Calculations on Zr-site Al next to Zr-site Ga in monoclinic ZrO2 (charge -1, spin 1/2, about C1 symmetry, nucleus: Zr with 7 O at 2.03 to 2.29 Å, 2.23 Å from the atom with the most spin) with hybrid DFT (HSE06) (remark: this charge is never the stable one; the isotropic part lacks core polarization) yield an axial hyperfine parameter b of ⁹¹Zr (defined by A∥ = a + 2b) of -0.63 MHz.

Calculations on a Zn atom (neighbours O at 1.91, 1.98 and 2.05 Å; nearest metal In at 3.00 Å; 2.16 Å from the defect) at an O vacancy with one H 4.7 Å away (charge 0; as H on metal; the missing O was bonded to 1 In and 2 Zn; the metals nearest to the vacant site are In at 1.6 Å, Zn at 2.2 Å, Zn at 2.4 Å, Zn at 3.1 Å and Ga at 3.4 Å) in amorphous In-Ga-Zn oxide (In:Ga:Zn = 1:1:2) with DFT (r2SCAN) (remark: not checked against measurements; a learned potential made the glass; it may ionize in a larger cell; the isotropic part lacks core polarization; this form is never the stable one in HSE06) yield a contact hyperfine coupling to the Zn-67 nucleus of 92.0 MHz, a smallest-magnitude principal component of the zinc-67 hyperfine interaction of 86.0 MHz, an intermediate-magnitude ⁶⁷Zn A-tensor principal component of 89.0 MHz and a largest-magnitude principal value of the ⁶⁷Zn hyperfine tensor of 102 MHz.

Calculations on an O atom (bonded to 1 In and 2 Ga; to 1 In and 3 Ga without the defect; 2.86 Å from the defect) at interstitial H (charge +1; as a hydroxyl; nearest metals Ga at 2.3 Å, Ga at 2.5 Å, Ga at 2.7 Å, In at 2.9 Å and In at 3.1 Å) in amorphous In-Ga-O with In:Ga = 1:5 with DFT (r2SCAN) (remark: such values missed their lab check; a learned potential made the glass) yield a C_Q(¹⁷O) of 5.07 MHz and an electric field gradient asymmetry parameter of 0.77.

With LAK on r2SCAN geometries, we obtain for an In atom (bonded to 4 O; to 5 O without the defect; 3.89 Å from the defect) at interstitial H (charge -1; as a hydroxyl; nearest metals In at 2.6 Å, In at 2.6 Å, In at 2.9 Å, In at 3.2 Å and In at 3.5 Å) in amorphous In-Ga-O with In:Ga = 3:1 (remark: such values missed their lab check, which had only other elements; a learned potential made the glass; metals trap two of the electrons, and in HSE06 such forms are almost never as stable as charge +1) a ¹¹⁵In quadrupolar coupling constant C_Q of -263 MHz.

With transition-state theory on HSE06-D3(BJ)//r2SCAN+rVV10, we obtain for the reaction O-ZrI3* + H2O → O-ZrI2(OH)* + HI (co-reactant's ligand exchange; following O-H* + ZrI4 → O-ZrI3* + HI; the grafted Zr is bonded to one O and one OH of the surface) on (101) surface of α-cristobalite SiO2 with 4.9 Q³ silanols per nm² (cell area 1.63 nm²) (remark: r2SCAN+rVV10 missed its lab check on barriers) a lg(r/s⁻¹) per vacant site for reaction from the gas phase at 300 °C and 1 Torr of 1.6, a lg(r/s⁻¹) per vacant site for reaction from the gas phase at 400 °C and 1 Torr of 1.7, a base-10 logarithm of the forward reaction rate constant (s⁻¹) from the adsorbed complex at 100 °C of -1.6, a base-10 logarithm of the forward reaction rate constant (s⁻¹) from the adsorbed complex at 200 °C of 1.4, a base-10 logarithm of the forward reaction rate constant (s⁻¹) from the adsorbed complex at 300 °C of 3.3 and a base-10 logarithm of the forward reaction rate constant (s⁻¹) from the adsorbed complex at 400 °C of 4.7.

Calculations on an N atom (in C12H30N4W; bonded to 2 C and W, and to Hf of the surface; N-C 1.47 to 1.48 Å, N-W 2.17 Å, N-surface Hf 2.47 Å) of reacted W(NtBu)2(NMe2)2 (turned into C12H31N4OW (with OH from the slab, on Hf and O)) on monoclinic HfO2(-111) hydroxylated to 2.3 bridged and 2.3 terminal OH groups/nm² (surface coverage 0.57 nm⁻²) with HSE06 ΔSCF on r2SCAN+rVV10 geometries (remark: not checked against measurements; other products may be lower) yield a core-level N 1s binding-energy shift relative to N bonded to 2 C and W in gaseous W(NtBu)2(NMe2)2 of -0.32 eV.

With hybrid DFT (HSE06), we obtain for Al-site Au in 2H-AlN (charge -1, spin 1/2, about C3v symmetry, nucleus: N with 4 Al at 1.88 to 1.91 Å, 4.78 Å from the atom with the most spin, mean of 3 alike) a ¹⁴N principal hyperfine coupling constant (smallest in magnitude) of 1.56 MHz, a principal component of A(¹⁴N) with the second-largest magnitude of 1.59 MHz, a ¹⁴N HFC tensor principal value of greatest magnitude of 4.01 MHz and a core-polarization contribution to the ¹⁴N isotropic hyperfine coupling constant of -0.70 MHz.

Calculations on the reaction AlCl4* → AlCl3* + Cl* on Al/Cu-terminated θ-CuAl2(101) with optB88-vdW//rev-vdW-DF2 (remark: the same calculation in rev-vdW-DF2 missed its lab check) yield a barrier height from the adsorbed reactant to the transition state of 0.12 eV.

With hybrid DFT (HSE06), we obtain for O-site N next to an Y monovacancy in bixbyite Y2O3 (charge 0, spin 1, on the Y site with 6 O at a mean 2.28 Å, about C1 symmetry, nucleus: O with 4 Y at 2.29 to 2.31 Å, 3.06 Å from the atom with the most spin) a local p-channel spin population (PAW-sphere projection) of 0.011 electrons.

Calculations on a Zn atom (neighbours O at 1.93, 1.96 and 1.99 Å; H at 1.63 Å; nearest metal In at 3.12 Å; 1.63 Å from the defect) at an O vacancy holding two H (charge +2; as one H on metal and a hydroxyl; the missing O was bonded to 1 In, 1 Ga and 1 Zn; nearest metals Zn at 1.9 Å, Ga at 1.9 Å, In at 2.3 Å, Ga at 3.3 Å and In at 3.7 Å) in amorphous In-Ga-Zn oxide (In:Ga:Zn = 3:2:1) with HSE06 ΔSCF on r2SCAN geometries (remark: not checked against measurements; a learned potential made the glass; without the cell's charged background, about 0.2 eV higher per unit of positive charge) yield a Zn 2p core-level shift (CLS) from the mean Zn binding energy in the pristine film of 0.62 eV.

Calculations on a Ga atom (bonded to 4 O at 1.86 to 1.92 Å) in amorphous Ga-Zn-O with Ga:Zn = 1:1 (non-defective cell, melt-quench realization 6) with LAK on r2SCAN geometries (remark: such values missed their lab check; a learned potential made the glass) yield a ⁷¹Ga NMR quadrupolar coupling parameter C_Q of -15.8 MHz.

Calculations on the reaction ZnEt2 → ZnEt* + Et* (dissociative adsorption) on monolayer h-BN (cell area 1.35 nm²) with RPBE//r2SCAN+rVV10 (remark: r2SCAN+rVV10 missed its lab check on barriers) yield an E(TS) − E(adsorbed reactants) of 1.77 eV, a transition state energy ETS referenced to the non-interacting reactants of 2.11 eV, an energy barrier in the reverse direction of 0.12 eV and an effective activation barrier E_eff (maximum height of any state above any preceding state) of 2.11 eV.

With LAK on r2SCAN geometries, we obtain for an H atom (neighbours Ga at 1.67 Å (which has 4 O), Zn at 1.75 Å (3 O); nearest O at 2.75 and 2.92 Å) at an O vacancy holding one H (charge 0; as H on metal; the missing O was bonded to 2 Ga and 1 Zn; nearest metals Zn at 1.7 Å, Ga at 2.1 Å, Ga at 2.1 Å, Ga at 3.4 Å and Zn at 3.4 Å) in amorphous Ga-Zn oxide (Ga:Zn = 1:2) (remark: not checked against measurements; a learned potential made the glass; it may ionize in a larger cell; this form is never the stable one in HSE06) a Fermi contact term of the ¹H hyperfine interaction of 48.6 MHz, a ¹H HFCC (smallest-magnitude principal component) of 39.8 MHz, a principal value of A(¹H) with the second-largest magnitude of 41.2 MHz and a ¹H A-tensor principal value (largest by absolute value) of 64.8 MHz.

With harmonic transition-state theory on optB88-vdW//rev-vdW-DF2, we obtain for MoOCl3* → MoCl3* + O* on Mo(110) already carrying 3.6 × 10¹⁴ C2H5/cm² (supercell area of 1.12 nm²) (remark: the same calculation in rev-vdW-DF2 missed its lab check on clean surfaces' barriers; the layer rearranges into a higher form than its reference, and a lower one may exist; only an estimate, as no saddle converged; may be too fast, as any rise to the separated fragments isn't counted) a base-10 logarithm of the reaction probability per incident gas molecule at 300 °C, if not blocked by the layer of 0.0.

Calculations on the gas-phase ligand exchange Ti(N(CH3)2)2Cl2 + Al(CH3)3 → Ti(N(CH3)2)2(CH3)Cl + Al(CH3)2Cl with transition-state theory with Eckart tunneling on ωB97M-V//ωB97X-D3(BJ) (remark: not checked against measurements; overstated, as the saddle lies below the reactants) yield a log₁₀[k∞(100 °C)/(cm³ molec⁻¹ s⁻¹)] of -14.1, a log₁₀[k∞(200 °C)/(cm³ molec⁻¹ s⁻¹)] of -14.5, a log₁₀[k∞(300 °C)/(cm³ molec⁻¹ s⁻¹)] of -14.7 and a log₁₀[k∞(400 °C)/(cm³ molec⁻¹ s⁻¹)] of -14.8.

With PBEsol (partly with r2SCAN force constants) + T-matrix and Boltzmann transport, we obtain for interstitial Mg in zinc-blende AlP (space group F-43m) (charge +2, no free-carrier scattering, 1e20 defects/cm³) (remark: the same calculation in r2SCAN missed its lab check on dopants that give free carriers; the defect's scattering is probably a little low) a lattice thermal conductivity κL at 300 K for a boundary mean free path of 20 nm of 8.82 W m-1 K-1, a lattice thermal conductivity κL at 300 K for a boundary mean free path of 100 nm of 17.8 W m-1 K-1 and a lattice thermal conductivity κL at 300 K for a boundary mean free path of 1000 nm of 34.6 W m-1 K-1.

With r2SCAN + Kubo-Greenwood on PBEsol geometries, we obtain for non-crystalline VSi2 (melt-quenched, ferromagnetic initial moments, static lattice, two-current model) (remark: the same calculation in PBEsol missed its lab check on glasses; spin mixing could raise it; such Si-rich glasses come out far too low; some moments ended antiparallel, which may not be the lowest order; not fully relaxed; this functional tends to overestimate metals' moments; a learned potential made the glass) a ρ_res of 221 uOhm cm.

Calculations on an O atom (of a hydroxyl; neighbours In at 2.22 Å (which has 5 O), In at 2.23 Å (5 O), In at 2.23 Å (6 O); H at 1.019 Å; 1.02 Å from the defect) at interstitial H (charge +1; as a hydroxyl; nearest metals Ga at 2.4 Å, In at 2.6 Å, In at 2.6 Å, In at 2.7 Å and In at 2.9 Å) in amorphous In-Ga-O with In:Ga = 1:1 (1 eV broadening, energies calibrated against the measured ZnO peak) with r2SCAN with half a core hole (remark: such values missed their lab check; a learned potential made the glass) yield a leading-edge position of the O K-edge XAS at σ_abs = 0.25 Mb of 532.84 eV, a centroid energy of the O K-edge absorption spectrum between 528 and 548 eV of 540.15 eV, a location of the 1st of 3 maxima in the O K-edge absorption cross-section of 534.5 eV, an energy of the 2nd of 3 peaks in the O K-edge XANES of 540.4 eV and an E_peak (O K-edge absorption, peak 3 of 3) of 546.0 eV.

With HSE06 on r2SCAN geometries, we obtain for an O atom (bonded to 4 Zn; 3.11 Å from the defect) at interstitial H (charge -1; as H on metal; nearest metals Zn at 1.6 Å, Zn at 1.8 Å, Zn at 2.7 Å, Zn at 3.0 Å and Ga at 3.1 Å) in amorphous In-Ga-Zn-O (In:Ga:Zn = 1:1:4) (remark: such values missed their lab check; a learned potential made the glass; usually not the lowest form at this charge) a C_Q(¹⁷O) of -2.82 MHz.

With r2SCAN+rVV10, we obtain for polar orthorhombic (Pca21) ZrO2 with Y on 3.12% of the cation sites, Gd on 3.12% of the cation sites and compensating vacancies on 1.56% of the O sites (stress-free, one quasi-random Zr30YGdO63 cell) (remark: not checked against measurements) a ⟨ε∞⟩ of 4.98.

Calculations on antipolar o-Hf0.5Zr0.5O2 (Pbca) with 12.5% Tb cation substitution compensated by 3.12% vacancies on the O sublattice (σ = 0, single SQS configuration, Hf14Zr14Tb4O62) with DFT (PBEsol) (remark: not checked against measurements) yield a ΔE relative to the polar Pca2_1 phase of -0.2 meV per formula unit.

Calculations on the Ga recoil in InGaAs2 (CuAu-type ordered zincblende, As_4 first-neighbour shell, 144 atoms, T = 0 K, direction [-0.41 -1 -0.02] at 41° to the closest bond, passing 1.3 Å from the As atom 4.7 Å ahead) with r2SCAN molecular dynamics yield a peak displacement of the struck atom (20.6 eV recoil) of 4.18 Å, a peak displacement of the struck atom (22.6 eV recoil) of 6.31 Å and a peak displacement of the struck atom (24.8 eV recoil) of 6.25 Å.

Calculations on a Se monovacancy next to a H interstitial in 2H-WSe2 (space group P6_3/mmc, No. 194) (2H polytype, at the measured lattice, charge 0, Cs symmetry, atom: the defect's H, with 2 W as neighbours) with DFT (r2SCAN) yield an Einstein frequency along the stiffest axis (all other atoms fixed) of 1196 cm-1, an Einstein wavenumber along the intermediate principal axis (all other atoms fixed) of 1166 cm-1 and a lowest principal Einstein frequency of the atom with the rest of the lattice held fixed of 422 cm-1.

With r2SCAN+rVV10, we obtain for Mg_6 supported on non-terminated Ge(100) with a p(2×2) buckled-dimer structure (most stable structure located, not reacted with the substrate) (remark: this method missed its lab check; an atom lies within the surface; a larger cell may hold a lower, longer shape; rests on an intact structure that is metastable against reacting with the surface; the flat form isn't level) a binding energy per atom relative to isolated adatoms (positive = bound) of 0.13 eV, a formation energy per atom with respect to bulk metal of -0.24 eV, an Eb/n relative to isolated gas-phase atoms (positive = bound) of 2.06 eV, an energy cost of dividing into two surface-bound clusters with 4 and 2 atoms of 0.18 eV and an energy cost of dividing into two surface-bound clusters with 3 and 3 atoms of 0.25 eV.